Computed values

Q: What does CAM-B3LYP give for Sr2B4SnPbS12 [#2] (remark: doubtful: it includes the strain energy of another functional's geometry)?
A: The mixing energy relative to SrB2PbS6 and SrB2SnS6 in the R-3 structure is 2.020 meV atom⁻¹.